Computed values

Calculations on C1 N5 V5 Zr1 (P3m1) with PET-OMat-S (machine-learned potential) yield a volume of 9.3 Å³ per atom. Calculations on vanadium-gallium (Cmmm) with PET-OMat-S (machine-learned potential) yield a volume of 13.9 Å³ per atom.